First-principles data

[HSE] Ba2Ir2SO3 in Pm (remark: doubtful: it includes the strain energy of another functional's geometry): ΔE_f = -1.44 eV atom⁻¹
[HSE] PtSnTe in Pca21 (remark: doubtful: it includes the strain energy of another functional's geometry): ΔE_f = -0.65 eV atom⁻¹
[GGA-PBEsol] Ru2Rh2Co5 in Imm2: ΔE_f = 0.11 eV atom⁻¹
[r²SCAN] Fe5Pt4Ni in Pmmm (remark: doubtful: it includes the strain energy of another functional's geometry): ΔE_f = -0.27 eV atom⁻¹
[MACE-MPA-0 (machine-learned potential)] Ta2RuPt in I4/mmm: ΔE_f = -0.47 eV atom⁻¹
[r²SCAN] Na2PdH6 in Fm-3m: ΔE_f = -0.24 eV atom⁻¹
[r²SCAN] Ni4CuSn in C2/m: ΔE_f = -0.02 eV atom⁻¹
[r²SCAN] MgCdS2 in Cm: ΔE_f = -1.22 eV atom⁻¹
[LDA] Co3Ni in Pmmn (remark: doubtful: it includes the strain energy of another functional's geometry): ΔE_f = 0.01 eV atom⁻¹
[GGA-PBEsol] Y2Cr2CSi2 in C2/m: ΔE_f = -0.62 eV atom⁻¹
[r²SCAN] beta-hafnium molybdate: ΔE_f = -2.61 eV atom⁻¹
[PET-MAD-S 1.6 (machine-learned potential)] Ti3NbMo5 in Imm2: ΔE_f = -0.11 eV atom⁻¹
[r²SCAN] PtPd3Au2 in P4/mmm: ΔE_f = -0.06 eV atom⁻¹
[r²SCAN] AgMnO4 in P21/c: ΔE_f = -1.00 eV atom⁻¹
[r2SCAN+rVV10] TaWCr2 in P4/mmm: ΔE_f = 0.09 eV atom⁻¹
[AM05] CsMgTlTe2 in C2/m (remark: doubtful: it includes the strain energy of another functional's geometry): ΔE_f = -0.82 eV atom⁻¹
[PET-MAD-S 1.6 (machine-learned potential)] Ba2H2BrCl3 in Pm: ΔE_f = -2.15 eV atom⁻¹
[LDA] MgSc2Au in P4/mmm (remark: doubtful: it includes the strain energy of another functional's geometry): ΔE_f = -0.46 eV atom⁻¹
[r2SCAN+rVV10] Sn4SeS3 in P1: ΔE_f = -0.53 eV atom⁻¹
[r2SCAN+SOC] LaRuGe3 in I4mm (remark: doubtful: it includes the strain energy of another functional's geometry): ΔE_f = -0.66 eV atom⁻¹
[rVV10] Nb3VTe8 in R-3m (remark: not the ground state): ΔE_f = -0.32 eV atom⁻¹
[HSE] Ga4Ta3NbO16 in C2: ΔE_f = -2.54 eV atom⁻¹
[r²SCAN] La2AuP2O in C2/m: ΔE_f = -1.96 eV atom⁻¹
[SevenNet-l3i5 (machine-learned potential)] Ba3ScAlBi4 in Cm: ΔE_f = -0.70 eV atom⁻¹
[GGA-PBEsol] LaAl2SnSi in Cmcm: ΔE_f = -0.31 eV atom⁻¹
[r²SCAN] Sr3RhIn3Sn2 in P-62m: ΔE_f = -0.61 eV atom⁻¹
[GGA-PBEsol] ScCuB in Cmcm: ΔE_f = -0.50 eV atom⁻¹
[LDA] Mn4GaGe in Cmcm (remark: doubtful: it includes the strain energy of another functional's geometry): ΔE_f = 0.25 eV atom⁻¹
[AM05] La4YGa5 in P4/mmm (remark: doubtful: it includes the strain energy of another functional's geometry): ΔE_f = -0.56 eV atom⁻¹
[rMS-RPBEl] CuAg5As2S8 in C2 (remark: doubtful: it includes the strain energy of another functional's geometry): ΔE_f = 0.01 eV atom⁻¹
[HSE] Ru4FeGa5 in P4/mmm (remark: doubtful: it includes the strain energy of another functional's geometry): ΔE_f = -0.35 eV atom⁻¹
[r²SCAN] CaCu8As4 in I4/m: ΔE_f = -0.21 eV atom⁻¹